Computed values

According to r²SCAN, K2Pt5Cu43 (P3, No. 143) has a total magnetic moment per atom of 0.0 μ_B/atom.